formula; case; method; remark; valence band maximum relative to the Fermi level [eV]; depth of EF below the CB edge [eV]
3C-SiC (space group F-43m) doped with 1.5×10²¹ cm⁻³ B occupying 3.12% of the Si sites; periodic array of neutral dopants, at the undoped r2SCAN lattice, no spin-orbit coupling; HSE06 on r²SCAN geometries; not checked against measurements; 0.172; 2.337